Crystal & Symmetry & System & Functional & Remark & Result \\
\hline
oxygen interstitial (O_i) in low-density amorphous InGaZnO$_{4}$, density 5.53 g/cc & - & at a site where it rests at charge 0 as a peroxide ion, with O bonded to Zn at 2.00 Å, In at 2.16 Å, and O bonded to Zn at 2.06 Å, Zn at 2.11 Å, In at 2.28 Å, Fermi level at the conduction band minimum, against ½O2 & DD-PBE0 & a learned potential made the glass; not checked against measurements, and a related check on crystals missed; one site in one model & E$_{f}$ (q = 0) 0.74 eV \\
SiH$_{3}$ adsorbed on Ru(0001) precovered with 1.3 hfac per nm² & - & 1.59 nm² cell, hfac: hexafluoroacetylacetonate & optB88-vdW//rev-vdW-DF2 & the same calculation in rev-vdW-DF2 missed its lab check on clean surfaces & formation energy w.r.t. SiH$_{4}$(g) + H$_{2}$(g) -2.41 eV \\
hexagonal gallium nitride & - & fluorine replacing nitrogen neighboring lithium replacing gallium, charge +1, spin 1/2, about Cs symmetry, nucleus: Ga with 4 N at 1.92 to 1.96 Å, 1.95 Å from the atom with the most spin, mean of 2 alike & DD-PBE0 on HSE06 geometries & - & nuclear quadrupole coupling constant (NQCC) of gallium-69 15.5 MHz; net spin within the atom's Voronoi cell -0.006 electrons \\
a 6-atom Bi cluster on bare Ge(100), with buckled dimers (p(2×2)) & - & lowest form found, unreacted with the surface & r2SCAN+rVV10 & this method missed its lab check; may include a change of the surface itself & E$_{b}$ = [n E$_{adatom}$/slab − E$_{cluster}$/slab − (n − 1) E$_{slab}$]/n 0.63 eV; energy required to detach a single atom from the cluster onto the bare surface as an isolated adatom 1.30 eV \\
tungsten (W) & Im$\bar{3}$m & Re on W's site at the 1/2⟨111⟩ edge dislocation, slip vector 1/2⟨111⟩ on (110), line sense along ⟨112⟩, one defect per 7.7 Å of dislocation length & RPBE on PBEsol geometries & the same calculation in r2SCAN missed its lab check & segregation energy to the dislocation, sign chosen so that positive means attraction 0.52 eV \\
the gas-phase protolysis TiCpCl3 + N2H4 → Ti(NH2NH)CpCl2 + HCl & - & - & PW6B95-D3(BJ) on a saddle from the learned potential OrbMol-v2 & not checked against measurements; DFT didn't confirm this saddle & E$_{el}$(TS) − E$_{el}$(separated reactants) for singlet step 2 of 2 -5.3 kJ/mol \\
bare Al$_{2}$O$_{3}$(0001) in the α phase & - & one impact of a neutral 25 eV Ar atom, incident along the normal, aimed at a point 0.1 Å from the highest Al atom, on a line that passes 0.10 Å from Al at the top and 1.61 Å from O 0.1 Å below the top, slab at 0 K, at the moment of the greatest force on the projectile & DFT-r2SCAN & not checked against measurements; one trajectory, not a mean & potential energy referenced to the undisturbed surface and a distant projectile 12.54 eV \\
fluorinated wurtzite-phase ZnO(10$\bar{1}$0) carrying 11.9 F/nm² & - & Cl atom (bonded to 2 Zn of the surface) of reacted AlMe2Cl (split into C2H6Al (on F, O and Zn) and Cl (on Zn)), adsorption density 0.75 nm⁻² & r2SCAN on r2SCAN+rVV10 geometries & the surface is metastable, as it has a lower form; other products may be lower & ground-state partial charge on Cl from Bader analysis -0.58 e; Cl Bader charge (core-hole state, incl. hole charge) 0.07 e; number of electrons gained by the adsorbate on core-hole formation from Bader analysis, which overestimates the charge transfer 0.33 \\